First-principles data

SrRhF₆(112̄0) slab [R3̄m], 3.6 Å film; r2SCAN+D3(BJ); surface energy: 0.31 J m-2
La₅As₄S(110) slab [I4/mmm], 12.1 Å film; r2SCAN+D4; surface energy: 0.72 J m-2
SrRh₂As₂(001) slab [P2₁/c], 12.6 Å film; DFT-HSE06 (remark: doubtful: it includes the strain energy of another functional's geometry); surface energy: 0.85 J m-2
TaMo5 [P-3m1], (10-10) surface, 3.9 Å film; DFT-HSE06 (remark: doubtful: it includes the strain energy of another functional's geometry); surface energy: 3.27 J m-2
BiGaO₃(001) slab [Pnma], 10.8 Å film; DFT (LDA) (remark: doubtful: it includes the strain energy of another functional's geometry); surface energy: 1.27 J m-2
NaMg2AlS4 [I-42m], (100) surface, 12.0 Å film; WC (remark: doubtful: it includes the strain energy of another functional's geometry); surface energy: 0.76 J m-2
CrRuIrGa(110) slab [F4̄3m], 6.3 Å film; PET-OMat-S (machine-learned potential) (remark: not the ground state); surface energy: 2.15 J m-2
SbGaS₂Te(010) slab [Cc], 13.9 Å film; HISS (remark: doubtful: it includes the strain energy of another functional's geometry); surface energy: 0.05 J m-2
CsBiN(110) slab [C2/m], 9.2 Å film; DFT-r2SCAN; surface energy: 0.21 J m-2
Ni2Si [Fm-3m], (111) surface, 6.1 Å film; DFT-PBEsol; surface energy: 1.57 J m-2
V₃Cr₃Ge₂(101̄0) slab [R32], 5.6 Å film; DFT-PBEsol (remark: doubtful); surface energy: 2.91 J m-2
Co₄Cu(110) slab [I4/m], 11.7 Å film; DFT-r2SCAN; surface energy: 2.73 J m-2
MoPt₅Cu₄(101) slab [P4/mmm], 10.9 Å film; r2SCAN+D3(BJ)+SOC (remark: doubtful: it includes the strain energy of another functional's geometry); surface energy: 2.69 J m-2
MoPt₂Ge₃(010) slab [Pmc2₁], 9.3 Å film; SOGGA (remark: doubtful: it includes the strain energy of another functional's geometry); surface energy: 2.41 J m-2
CoSn4 [I41/acd], (001) surface, 11.5 Å film; r2SCAN+rVV10; surface energy: 0.78 J m-2
BaCu₂Se₂(001) slab [Pnma], 5.3 Å film; DFT-PBEsol; surface energy: 0.66 J m-2